DFT results

[the study of a defect (r²SCAN+rVV10, against HSE06's band edges)] SiSeS (P21/c), Br on Se's site: defect's formation energy in mid-gap, under the growth that favours it = 1.35 eV
[the study of a defect (r²SCAN, against HSE06's band edges)] ZnSiO3 (Ibam), interstitial F: defect's formation energy in mid-gap, under the growth that favours it = 1.38 eV, mid-gap cost of interstitial F from its element = -1.36 eV
[the study of a defect (r²SCAN, against HSE06's band edges)] BaSiO3 (R-3m), P at an interstitial site (P_{i}): defect's formation energy in mid-gap, under the growth that favours it = 4.76 eV
[the study of a defect (r²SCAN, against HSE06's band edges)] SiP2O7 (P63/m), interstitial N: defect's formation energy in mid-gap, under the growth that favours it = 5.00 eV, interstitial's formation energy in mid-gap, from its element = 3.97 eV
[the study of a defect (r²SCAN, against HSE06's band edges)] CdZnGe2P4 (I-4), P self-interstitial (P_{i}): defect's formation energy in mid-gap, under the growth that favours it = 2.80 eV, interstitial's formation energy in mid-gap, from its element = 2.77 eV
[the study of a defect (r²SCAN, against HSE06's band edges, with one trapped carrier's self-interaction removed)] Ba4Ti3O10 (Fmm2), Li at an interstitial site (Li_{i}): defect's formation energy in mid-gap, under the growth that favours it = -0.17 eV, interstitial's formation energy in mid-gap, from its element = -0.58 eV
[the study of a defect (r²SCAN, against HSE06's band edges)] velikite (Cu2HgSnS4), Mg at an interstitial site (Mg_{i}): defect's formation energy in mid-gap, under the growth that favours it = 2.34 eV, interstitial's formation energy in mid-gap, from its element = -0.75 eV
[the study of a defect (r²SCAN, against HSE06's band edges)] Ag6SiO4(SO4) (I4_1/amd), In atom occupying a Si lattice site (In_{Si}): defect's formation energy in mid-gap, under the growth that favours it = 2.22 eV, defect's formation energy in mid-gap on its cheapest site, under the growth that favours it = 2.22 eV
[the study of a defect (r²SCAN+rVV10, against HSE06's band edges)] Cs2In2Sb3 (P2_1/c), N at an interstitial site (N_{i}): defect's formation energy in mid-gap, under the growth that favours it = 2.70 eV, interstitial's formation energy in mid-gap, from its element = 1.67 eV
[the study of a defect (r²SCAN+rVV10, against HSE06's band edges)] Bi3ScS6 (R-3), Bi vacancy (V_{Bi}): defect's formation energy in mid-gap, under the growth that favours it = 1.16 eV
[the study of a defect (r²SCAN+rVV10, against HSE06's band edges, with one trapped carrier's self-interaction removed)] K2SnSe2 (P21/c), Li on Sn's site: defect's formation energy in mid-gap, under the growth that favours it = 0.66 eV, defect's formation energy in mid-gap on its cheapest site, under the growth that favours it = 0.66 eV
[the study of a defect (r²SCAN, against HSE06's band edges)] InGa2AlO6 (C2/c), interstitial Ag: defect's formation energy in mid-gap, under the growth that favours it = 3.35 eV, interstitial's formation energy in mid-gap, from its element = 3.35 eV
[the study of a defect (r²SCAN, against HSE06's band edges)] Ti3GeO8 (C222), Ga atom occupying a Ge lattice site (Ga_{Ge}): defect's formation energy in mid-gap, under the growth that favours it = 0.68 eV
[the study of a defect (r²SCAN, against HSE06's band edges, with one trapped carrier's self-interaction removed)] orthorhombic Y2TiO5 (Pnma), Be at an interstitial site (Be_{i}): defect's formation energy in mid-gap, under the growth that favours it = -1.33 eV, interstitial's formation energy in mid-gap, from its element = -2.31 eV
[the study of a defect (r²SCAN+rVV10, against HSE06's band edges, with one trapped carrier's self-interaction removed)] Cd7ZnTe8 (F-43m), Sn atom occupying a Te lattice site (Sn_{Te}): defect's formation energy in mid-gap, under the growth that favours it = 1.83 eV, defect's formation energy in mid-gap on its cheapest site, under the growth that favours it = 1.83 eV
[the study of a defect (r²SCAN+rVV10, against HSE06's band edges)] Bi3O2Se3 (I4/mmm), C at an interstitial site (C_{i}): defect's formation energy in mid-gap, under the growth that favours it = 2.92 eV, interstitial's formation energy in mid-gap, from its element = 1.53 eV
[the study of a defect (r²SCAN+rVV10, against HSE06's band edges)] Ga4SbAs3 (P-43m), C at an interstitial site (C_{i}): defect's formation energy in mid-gap, under the growth that favours it = 4.11 eV, interstitial's formation energy in mid-gap, from its element = 4.11 eV
[the study of a defect (r²SCAN, against HSE06's band edges)] Bi3ScO6 (R-3), Sr atom occupying a Sc lattice site (Sr_{Sc}): defect's formation energy in mid-gap, under the growth that favours it = 0.15 eV
[the study of a defect (r²SCAN, against HSE06's band edges)] MgHgSi2P4 (I-4), S at an interstitial site (S_{i}): defect's formation energy in mid-gap, under the growth that favours it = 3.01 eV, interstitial's formation energy in mid-gap, from its element = 1.33 eV
[the study of a defect (r²SCAN, against HSE06's band edges)] In3GaO6 (R-3), Na at an interstitial site (Na_{i}): defect's formation energy in mid-gap, under the growth that favours it = 0.64 eV, interstitial's formation energy in mid-gap, from its element = -0.84 eV
[the study of a defect (r²SCAN, against HSE06's band edges, with one trapped carrier's self-interaction removed)] BaTi5O11 (P2_1/c), Al at an interstitial site (Al_{i}): defect's formation energy in mid-gap, under the growth that favours it = -4.02 eV, interstitial's formation energy in mid-gap, from its element = -6.64 eV
[the study of a defect (r²SCAN+rVV10, against HSE06's band edges)] Sc2GeSe4 (Fd-3m), Ca atom occupying a Sc lattice site (Ca_{Sc}): defect's formation energy in mid-gap, under the growth that favours it = -0.14 eV
[the study of a defect (r²SCAN, against HSE06's band edges)] zincblende SiC, Be at an interstitial site (Be_{i}): defect's formation energy in mid-gap, under the growth that favours it = 1.33 eV, interstitial's formation energy in mid-gap, from its element = 1.20 eV
[the study of a defect (r²SCAN+rVV10, against HSE06's band edges)] InAsS3 (Cmc2_1), Na at an interstitial site (Na_{i}): defect's formation energy in mid-gap, under the growth that favours it = 0.86 eV, interstitial's formation energy in mid-gap, from its element = -1.63 eV